PET-OMat-S (machine-learned potential) predicts that orthorhombic Hf3V5N8 (Pmm2, orthorhombic) has a volume per atom of 9.8 Å³/atom.

DFT (LDA) gives tetragonal HfTiN2 (P4/mmm, tetragonal) a volume per atom of 10.3 Å³/atom.